First-principles data

Formula & Space group & Method & Remark & Bulk over shear modulus & Longitudinal sound speed [km/s] & Transverse sound speed [km/s] & Mean sound speed [km/s] & Debye temperature [K] & Minimum lattice thermal conductivity [W/(m K)] \\
\hline
fluorite-type YbH2 & - & r2SCAN & metallic, and in good metals electrons carry most of the heat & 1.23 & 3.82 & 2.39 & 2.63 & 344 & 0.92 \\
Ca2Ni3RuGe4 & P-4m2, tetragonal & r2SCAN & metallic, and in good metals electrons carry most of the heat & 2.09 & 5.35 & 2.89 & 3.23 & 378 & 0.96 \\